Computed values

Formula, Case, Theory, Remark, Surface stress along the cell's 7.55 Å edge (positive if tensile) [N/m], Surface stress perpendicular to the cell's 7.55 Å edge (positive if tensile) [N/m], Magnitude of the shear surface stress along the cell's 7.55 Å edge [N/m]
self-supporting (101)-cut sheet of tetragonal anatase (I41/amd) TiO₂ made up of 4 layers of cations, "2×1 cell, with 1 × (O replaced by 2 Cl) on each face per 39 Å² cell", r2SCAN+rVV10, not checked against measurements, 1.01, 0.44, 0.16